Computed values

| Compound | Space group | System | Method | Remark | Highest zone-center phonon frequency [cm⁻¹] |
|---|---|---|---|---|---|
| ordered RhCd0.5Hg1.5 | Cmmm, orthorhombic | -1.5% uniaxial strain along [010] | GGA-PBEsol | without LO-TO splitting | 169 |